Computed values

4H-SiC, Cl-O pair (Cl_C–Oᵢ), 4H polytype, charge state 0, point group Cs by PBEsol at r2SCAN's lattice → ⟨d(O–Si)⟩ over 2 Si neighbors of the defect O 1.705 Å